First-principles data

DFT (PBEsol) predicts that a (10-10) slab of Mg3Ir2RhIn3 (P-62m, No. 189) (6.6 Å thick layer) has a surface energy of 1.5 J/m2.